Formula & Symmetry & Case & Functional & Formation energy [eV per atom] \\
\hline
ordered InSe₀.₅S₀.₅ & P3m1 & two-dimensional crystal, 1-layer-thick film & PBE+D3(BJ) & -0.46 \\